crystal  symmetry  system  functional  remark  lowest resonance frequency of phonon scattering from scattering phase shifts, sharp and broad resonances alike [THz]
3C-silicon carbide  -  zinc incorporated on the silicon sublattice (Zn$_{Si}$), neutral, 2 unpaired electrons  r²SCAN + T-matrix  not checked against measurements; leaves out scattering by the defect's spin or reorientation; rough, as its spin state depends on the k-points  4.1
rhombohedral indium gallium zinc oxide (ZnInGaO$_{4}$)  R3m  cobalt incorporated on the zinc sublattice (Co$_{Zn}$), ordered model, charge +1, 4 unpaired electrons  HSE06 (partly with r²SCAN force constants) + T-matrix  not checked against measurements; the defect's scattering is probably a little low; a charged defect's resonance can depend on the cell's size; leaves out scattering by the defect's spin or reorientation; the change in the bonds probably reaches beyond the atoms calculated; the real, disordered material conducts heat much less well  2.5
zinc-blende AsGa  No. 216  Br substituting for As, charge +2  HSE06 (partly with r²SCAN force constants) + T-matrix  not checked against measurements; the defect's scattering is probably a little low; a charged defect's resonance can depend on the cell's size  2.7